[HISS] YNi4In (space group F-43m), neutral Y vacancy, 24 atoms per supercell: average DOS within approximately ±0.4 eV of the Fermi level = 0.459 states/eV per atom
[optB88-vdW] TaWS3Se (space group Pm): average DOS within approximately ±0.4 eV of the Fermi level = 0.461 states/eV per atom
[HSE] Y3Zn11 (space group C2/m): average DOS within approximately ±0.4 eV of the Fermi level = 0.358 states/eV per atom
[MS-PBEl] Ti6SiC2 (space group P-6): average DOS within approximately ±0.4 eV of the Fermi level = 0.594 states/eV per atom, mixing energy relative to Ti2Si and Ti2C in the P-62m structure = -23.39 meV atom⁻¹
[r²SCAN] Y6Rh5Pd (space group Cmmm), neutral Pd on the Rh site (site 2 of 3), 36 atoms per supercell: average DOS within approximately ±0.4 eV of the Fermi level = 0.474 states/eV per atom
[rev-vdW-DF2] Pd6InSb (space group P-6m2), neutral Sb-on-Pd antisite (site 2 of 2), 24-atom cell: average DOS within approximately ±0.4 eV of the Fermi level = 0.475 states/eV per atom
[rVV10] V3Cr5 (space group Im-3m), neutral vanadium on the Cr site (next to 8 Cr), 32 atoms per supercell: average DOS within approximately ±0.4 eV of the Fermi level = 0.841 states/eV per atom
[vdW-DF2] Sc2IrAl (space group P4/mmm): average DOS within approximately ±0.4 eV of the Fermi level = 0.501 states/eV per atom
[HSE] IrGe4 (space group P3121), In atom occupying a Ge lattice site (site 2 of 3), 1-in-24 replacement: average DOS within approximately ±0.4 eV of the Fermi level = 0.190 states/eV per atom
[r²SCAN] Mg2YSi2 (space group P4/mmm), neutral Y vacancy, 30 atoms per supercell: average DOS within approximately ±0.4 eV of the Fermi level = 0.288 states/eV per atom
[r²SCAN] La2CoPdC (space group P4/mmm), Ag atom occupying a Pd lattice site, 1-in-6 replacement: average DOS within approximately ±0.4 eV of the Fermi level = 0.514 states/eV per atom
[r²SCAN] NbCo2 (space group Fd-3m), Au atom occupying a Nb lattice site, 1-in-8 replacement (remark: doubtful: the cells may be in different spin or electronic states, so their differences needn't come from the stated change): average DOS within approximately ±0.4 eV of the Fermi level = 1.049 states/eV per atom, net μ_spin per cell = 28.45 μ_B
[GGA-PBEsol] GeTe, Se atom occupying a Te lattice site in a sheet, 25% Se doping: average DOS within approximately ±0.4 eV of the Fermi level = 0.001 states/eV per atom
[DFT-LDA] gamma-Ti3O5 (space group C2/c), S atom occupying an O lattice site (site 1 of 3), 1-in-20 replacement: average DOS within approximately ±0.4 eV of the Fermi level = 0.707 states/eV per atom
[HSE] Ti2Ga (space group Cmcm), Hf atom occupying a Ti lattice site (next to 6 Ga and 6 Ti), 4.17% Hf doping: average DOS within approximately ±0.4 eV of the Fermi level = 0.562 states/eV per atom
[r²SCAN] ZrIrIn5 (space group P4/mmm), neutral In vacancy (12-fold site), 28 atoms per supercell: average DOS within approximately ±0.4 eV of the Fermi level = 0.371 states/eV per atom
[mBEEF] Sc8C2N3 (space group C2/m): average DOS within approximately ±0.4 eV of the Fermi level = 0.375 states/eV per atom
[HSE06+D3(BJ)] Zr5P2Se4 (space group C2/m), neutral Se vacancy (3-fold site), 33 atoms per supercell: average DOS within approximately ±0.4 eV of the Fermi level = 0.323 states/eV per atom
[HSE] RuPt2Ni2Al5 (space group P4mm), neutral Ni vacancy (14-fold site), 40 atoms per supercell: average DOS within approximately ±0.4 eV of the Fermi level = 0.279 states/eV per atom
[r2SCAN+rVV10] Ti3Se3S2Te (space group Cm): average DOS within approximately ±0.4 eV of the Fermi level = 0.331 states/eV per atom
[r²SCAN] TaB (space group Cmcm), Hf substituting for Ta, 1 in 14: average DOS within approximately ±0.4 eV of the Fermi level = 0.181 states/eV per atom
[r2SCAN+SOC] CaZnIn5 (space group P4/mmm), Y atom occupying a Ca lattice site, 1-in-4 replacement: average DOS within approximately ±0.4 eV of the Fermi level = 0.370 states/eV per atom
[r²SCAN] FeMnAl2 (space group P4/mmm), neutral Fe vacancy, 32 atoms per supercell (remark: doubtful): average DOS within approximately ±0.4 eV of the Fermi level = 0.524 states/eV per atom, spin polarisation in the vicinity of the Fermi level = -32.96 %, net μ_spin per cell = 28.05 μ_B, maximum site-projected spin moment = 3.324 μ_B
[BEEF-vdW] WMo7 (space group R-3m): average DOS within approximately ±0.4 eV of the Fermi level = 0.675 states/eV per atom